First-principles data

compound & symmetry & system & method & remark & E$_{f}$ [eV per atom] & experiment \\
\hline
MoS$_{4}$Zr & P$\bar{6}$m2 & - & DFT-LDA & doubtful: it includes the strain energy of another functional's geometry & -1.21 & - \\
Se$_{2}$Te$_{5}$Zn$_{7}$ & R3m & - & PET-OMat-S (machine-learned potential) & - & -0.52 & - \\
ordered W$_{0.25}$Mo$_{0.75}$S$_{2}$ & P$\bar{6}$m2 & - & r2SCAN meta-GGA & doubtful: it includes the strain energy of another functional's geometry & -0.96 & - \\
P$_{2}$PbSi & P3m1 & - & SevenNet-l3i5+D3(BJ) (machine-learned potential) & - & 0.06 & - \\
CGe$_{5}$Si$_{5}$Sn & Cm & - & PET-OMAD-S (machine-learned potential) & - & 0.11 & - \\
AlFe$_{2}$LaO$_{6}$ & R3 & - & DFT (PBE) & doubtful: it includes the strain energy of another functional's geometry & -2.16 & - \\
Ge$_{4}$PdPt$_{3}$ & Pm & - & PET-OMAD-S (machine-learned potential) & - & -0.52 & - \\
Na4LiBr5 & I4/mmm & - & r2SCAN meta-GGA & - & -1.87 & - \\
S$_{4}$SnZr & C2/m & - & MACE-MPA-0 (machine-learned potential) & doubtful: it includes the strain energy of another functional's geometry & -0.90 & - \\
NbAs2 & C2/m & - & r2SCAN meta-GGA & - & -0.62 & - \\
Mg2BiSb3O12 & Cmm2 & - & DFT (PBEsol) & - & -1.68 & - \\
ordered W$_{0.875}$Mo$_{0.125}$ & P$\bar{4}$m2 & - & r2SCAN meta-GGA & doubtful: it includes the strain energy of another functional's geometry & 0.11 & - \\
GeHfO$_{8}$Sn$_{2}$ & Pmmm & - & DFT-LDA & doubtful: it includes the strain energy of another functional's geometry & -2.42 & - \\
ordered Ta$_{0.6}$Nb$_{0.4}$N & Cm & - & DFT (PBEsol) & - & -1.37 & - \\
Cu$_{2}$PdSn & F$\bar{4}$3m & - & PET-OMat-S (machine-learned potential) & - & -0.17 & - \\
BeS$_{3}$SeZn$_{3}$ & P3m1 & - & DFT (PBEsol) & - & -0.79 & - \\
AgZr$_{2}$ & I4/mmm & - & DFT (PBE) & doubtful: it includes the strain energy of another functional's geometry & -0.10 & - \\
CaHfCo5Ni5 & Cmm2 & - & DFT-LDA & - & -0.06 & - \\
BaO$_{9}$Sr$_{2}$Zr$_{3}$ & P$\bar{3}$m1 & - & SevenNet-0 (machine-learned potential) & - & -3.24 & - \\
BrF$_{5}$K$_{2}$Os & I4mm & - & DFT (PBE) & - & -2.02 & - \\
O$_{3}$RuTi & R3c & - & r2SCAN meta-GGA & - & -2.27 & - \\
Al$_{2}$B$_{6}$Ru & R$\bar{3}$m & ordered R$\bar{3}$m structure with 58% unlike-atom pairs & PET-OMAD-S (machine-learned potential) & - & -0.05 & - \\
rutile O$_{2}$Sn & P4$_{2}$/mnm & - & DFT (PBEsol) & doubtful: it includes the strain energy of another functional's geometry & -1.75 & formation enthalpy = -581 kJ/mol (cassiterite, 298 K) \\
Ag$_{7}$InO$_{4}$ & C2/m & - & DFT (PBEsol) & - & -0.14 & - \\